Computed values

Compound  Symmetry  Theory  Calculated energy band gap [eV]
LaThP₂  P4/mmm, No. 123  DFT (PBEsol)  0.00